Simulation summary

## bond-breaking step RuO(CH<sub>2</sub>CHCHCH<sub>2</sub>)* → Ru(CH<sub>2</sub>CHCHCH<sub>2</sub>)* + O* on oxygen-precovered ruthenium (10-15), 8.9 O nm⁻², 1.35 nm² surface supercell
RPBE//rev-vdW-DF2 results
remark: the layer rearranges into a higher form than its reference, and a lower one may exist; the search may have missed a lower arrangement of the layer; the clean surface was searched harder than the layer; it binds differently on the clean surface
ΔΔE_TS (covered − clean, each vs. gas phase): 3.39 eV

## WOCl<sub>4</sub>_ads + H_ads → WOCl<sub>3</sub>_ads + HCl_ads on the Si-terminated tetragonal WSi<sub>2</sub>(112) surface pre-covered by 7.2 hydrogen atoms per square nanometre, 1.24 nm² surface supercell
rev-vdW-DF2 results
remark: this method missed its lab check on clean surfaces' barriers; the barrier may be too high, as the path starts above the reactants' lowest state; the layer rearranges into a higher form than its reference, and a lower one may exist; the clean surface's value is doubtful; the barrier may be too low, as DFT didn't follow the whole path; the clean surface was searched harder than the layer; DFT didn't follow the whole path; further bonds break past the saddle
ΔΔE_TS (covered − clean, each vs. gas phase): 0.95 eV

## reaction MoO2(acac)2* → MoO2(acac)* + acac* on Mo(110) precovered with 11.4 Si per nm², 1.75 nm² cell, acac: acetylacetonate
optB88-vdW//rev-vdW-DF2 results
remark: the same calculation in rev-vdW-DF2 missed its lab check on clean surfaces' barriers; the barrier may be too high, as the path starts above the reactants' lowest state; DFT didn't follow the whole path; it binds differently on the clean surface
ΔΔE_TS (covered − clean, each vs. gas phase): 3.62 eV

## the reaction Ir(MeCp)(chd)* + O* → Ir(cyclo[CH2CHCHCHCHCH])(MeCp)* + OH* on Ir(211) precovered with 7.7 O per nm², 1.82 nm² cell, chd: 1,3-cyclohexadiene
r²SCAN+rVV10//rev-vdW-DF2 results
remark: the same calculation in rev-vdW-DF2 missed its lab check on clean surfaces' barriers; the barrier may be far too high, as the path may not begin at the reactant's lowest pose; it binds differently on the clean surface; the clean surface's cell may differ in width
ΔΔE_TS (covered − clean, each vs. gas phase): 3.20 eV

## surface reaction Rh(MeNC(Me)NMe)(CO)<sub>2</sub>(a) → Rh(CH<sub>3</sub>NC(CH<sub>3</sub>)NCH<sub>2</sub>)(CO)<sub>2</sub>(a) + H(a) on Rh(111) with a preadsorbed O density of 10.2 nm⁻², 1.57 nm² cell, Me-amd: N,N'-dimethylacetamidinate
optB88-vdW//rev-vdW-DF2 results
remark: the same calculation in rev-vdW-DF2 missed its lab check on clean surfaces' barriers; it binds differently on the clean surface
ΔΔE_TS (covered − clean, each vs. gas phase): 1.58 eV

## reaction Ni(iPr-amd)2* → Ni(CH3CH(CH3)NC(CH2)NCH(CH3)CH3)(iPr-amd)* + H* on Ni/Si-terminated NiSi(111) precovered with 3.9 Cl per nm², 1.54 nm² cell, iPr-amd: N,N'-diisopropylacetamidinate
rev-vdW-DF2 results
remark: this method missed its lab check on clean surfaces' barriers; the saddle has no imaginary mode on a rigid slab; the surface itself rearranges; the layer rearranges into a higher form than its reference, and a lower one may exist; the search may have missed a lower arrangement of the layer; the clean surface was searched harder than the layer; it binds differently on the clean surface
ΔΔE_TS (covered − clean, each vs. gas phase): 1.60 eV

## reaction Ti(N(CH3)2)2Cl2* → Ti(N(CH3)2)2Cl* + Cl* on Al-terminated Al3Ti(110) precovered with 17.1 H per nm², 1.4 nm² surface supercell
optB88-vdW//rev-vdW-DF2 results
remark: the same calculation in rev-vdW-DF2 missed its lab check on clean surfaces' barriers; the barrier may be far too high, as the path may not begin at the reactant's lowest pose; the layer rearranges into a higher form than its reference, and a lower one may exist; the search may have missed a lower arrangement of the layer; it binds differently on the clean surface
ΔΔE_TS (covered − clean, each vs. gas phase): 0.74 eV

## MoBr<sub>4</sub>(a) → MoBr<sub>3</sub>(a) + Br(a) on Si-terminated t-MoSi<sub>2</sub>(112) predosed to a coverage of 8.1 Cl atoms/nm², 1.24 nm² surface supercell
r²SCAN+rVV10//rev-vdW-DF2 results
remark: the same calculation in rev-vdW-DF2 missed its lab check on clean surfaces' barriers; the layer has a lower arrangement that the search missed; the saddle has no imaginary mode on a rigid slab; the surface itself rearranges; the layer rearranges into a higher form than its reference, and a lower one may exist; may include a further rebuilding of the surface; it binds differently on the clean surface
ΔΔE_TS (covered − clean, each vs. gas phase): 4.07 eV

## Pt(CH<sub>3</sub>)<sub>2</sub>(CO)<sub>2</sub>* → Pt(CH<sub>2</sub>)(CH<sub>3</sub>)(CO)<sub>2</sub>* + H* step on PtSi(011) with Si termination, axes b < a < c, and 17.7 Pt per nm² preadsorbed, 1.58 nm² surface supercell
rev-vdW-DF2 results
remark: this method missed its lab check on clean surfaces' barriers; the surface itself rearranges; only an estimate, as no saddle converged; the clean surface's value is doubtful; it binds differently on the clean surface
ΔΔE_TS (covered − clean, each vs. gas phase): -1.29 eV

## Ni(iPr-amd)2* → Ni(CH<sub>3</sub>CH(CH<sub>3</sub>)NC(CH<sub>3</sub>)NC(CH<sub>3</sub>)CH<sub>3</sub>)(iPr-amd)* + H* on Al/Ni-terminated NiAl(110) precovered with 3.0 C<sub>2</sub>H<sub>5</sub> per 100 Å², 1.64 nm² cell, iPr-amd: N,N'-diisopropylacetamidinate
optB88-vdW//rev-vdW-DF2 results
remark: the same calculation in rev-vdW-DF2 missed its lab check on clean surfaces' barriers; the clean surface was searched harder than the layer; it binds differently on the clean surface
ΔΔE_TS (covered − clean, each vs. gas phase): 0.47 eV

## reaction Ni(Me-amd)* → Ni* + Me-amd* on Si-terminated NiSi2(111) precovered with 5.2 Cl per nm², 1.15 nm² cell, Me-amd: N,N'-dimethylacetamidinate
rev-vdW-DF2 results
remark: this method missed its lab check on clean surfaces' barriers; the clean surface was searched harder than the layer
ΔΔE_TS (covered − clean, each vs. gas phase): 0.10 eV

## reaction Ti(CH3)Cl3* → Ti(CH3)Cl2* + Cl* on Al-terminated γ-TiAl(110) precovered with 17.5 Al per nm², 1.37 nm² surface supercell
r²SCAN+rVV10//rev-vdW-DF2 results
remark: the same calculation in rev-vdW-DF2 missed its lab check on clean surfaces' barriers; the energy of spin polarization is rev-vdW-DF2's; DFT didn't follow the whole path; the slab's lower magnetic state isn't used; it binds differently on the clean surface
ΔΔE_TS (covered − clean, each vs. gas phase): 1.60 eV

## reaction ScCp2Cl* → ScCp2* + Cl* on Al/Sc-terminated Al3Sc(111) precovered with 6.9 CH3 per nm², 2.03 nm² surface supercell
rev-vdW-DF2 results
remark: this method missed its lab check on clean surfaces' barriers; it binds differently on the clean surface
ΔΔE_TS (covered − clean, each vs. gas phase): 1.44 eV

## reaction Ni(CH2CHCH2)(Cp)* → Ni(Cp)* + CH2CHCH2* on Ni-terminated δ-Ni2Si(100) (axes b < a < c) precovered with 5.7 CH3 per nm², 1.05 nm² surface supercell
RPBE//rev-vdW-DF2 results
remark: the layer rearranges into a higher form than its reference, and a lower one may exist; it binds differently on the clean surface; the clean surface's value is doubtful
ΔΔE_TS (covered − clean, each vs. gas phase): 3.89 eV

## the reaction Co(CO)3(NO)* → Co(CO)3* + NO* on Si-terminated CoSi2(111) precovered with 8.1 Cl per nm², 1.12 nm² cell
RPBE//rev-vdW-DF2 results
remark: the surface itself rearranges; the clean surface's value is doubtful; only an estimate, as no saddle converged
ΔΔE_TS (covered − clean, each vs. gas phase): 1.97 eV

## reaction SiH3N(CH3)2* → N(CH3)2* + SiH3* on Si-terminated MnP-type RhSi(011) (axes b < a < c) precovered with 3.8 N(CH3)2 per nm², 1.58 nm² surface supercell
optB88-vdW//rev-vdW-DF2 results
remark: the same calculation in rev-vdW-DF2 missed its lab check on clean surfaces' barriers; the layer rearranges into a higher form than its reference, and a lower one may exist; only an estimate, as no saddle converged; it binds differently on the clean surface
ΔΔE_TS (covered − clean, each vs. gas phase): 0.92 eV

## MoF<sub>6</sub>* → MoF<sub>5</sub>* + F* on H-precovered, Si-terminated Mo<sub>3</sub>Si(110) (14.8 H/nm²), 1.35 nm² surface supercell
optB88-vdW//rev-vdW-DF2 results
remark: the same calculation in rev-vdW-DF2 missed its lab check on clean surfaces' barriers; it binds differently on the clean surface
ΔΔE_TS (covered − clean, each vs. gas phase): -0.16 eV

## SiH<sub>3</sub>Cl* → SiH<sub>2</sub>Cl* + H* on I-precovered, Si-terminated TaSi<sub>2</sub>(10-12) (6.5 I/nm²), 1.53 nm² surface supercell
rev-vdW-DF2 results
remark: this method missed its lab check on clean surfaces' barriers; the barrier may be far too high, as the path may not begin at the reactant's lowest pose; the surface itself rearranges; the layer rearranges into a higher form than its reference, and a lower one may exist; the search may have missed a lower arrangement of the layer; getting through the layer probably has a higher barrier; it binds differently on the clean surface
ΔΔE_TS (covered − clean, each vs. gas phase): 1.63 eV

## reaction Ru(acac)2(CO)2* → Ru(CH3C(O)CC(CH3)O)(acac)(CO)2* + H* on Al-terminated RuAl(100) precovered with 4.3 C2H5 per nm², 1.61 nm² cell, acac: acetylacetonate
r²SCAN+rVV10//rev-vdW-DF2 results
remark: the same calculation in rev-vdW-DF2 missed its lab check on clean surfaces' barriers; it binds differently on the clean surface
ΔΔE_TS (covered − clean, each vs. gas phase): 1.75 eV

## the reaction SiH2Cl2* → SiH2Cl* + Cl* on Co/Si-terminated CoSi(100) precovered with 0.6 iPr-dad per nm², 1.56 nm² cell, iPr-dad: 1,4-diisopropyl-1,4-diazabutadiene
optB88-vdW//rev-vdW-DF2 results
remark: the same calculation in rev-vdW-DF2 missed its lab check on clean surfaces' barriers; the barrier may be far too high, as the path may not begin at the reactant's lowest pose; the clean surface's value is doubtful; the clean surface's cell may differ in width
ΔΔE_TS (covered − clean, each vs. gas phase): -0.22 eV

## Nb(CH<sub>3</sub>)<sub>3</sub>Cl<sub>2</sub>* → Nb(CH<sub>2</sub>)(CH<sub>3</sub>)<sub>2</sub>Cl<sub>2</sub>* + H* on Si-terminated NbSi<sub>2</sub>(10-12) with 13.7 Si/nm² preadsorbed, 1.53 nm² surface supercell
r²SCAN+rVV10//rev-vdW-DF2 results
remark: the same calculation in rev-vdW-DF2 missed its lab check on clean surfaces' barriers; the layer has a lower arrangement that the search missed; it binds differently on the clean surface
ΔΔE_TS (covered − clean, each vs. gas phase): 1.66 eV